Simulation summary

r²SCAN run on monoclinic hafnia (space group P21/c, No. 14), C_O–Si_Hf complex, charge -2, at a 4-fold site of O, C1 symmetry, atom: the defect's Si, with 3 O and 1 C as neighbours finished: highest local vibrational mode (LVM) frequency with only this atom allowed to move = 578 cm-1, single-atom vibrational frequency along the axis of intermediate stiffness with all other atoms frozen = 541 cm-1, single-atom vibrational frequency in the softest direction with all other atoms frozen = 436 cm-1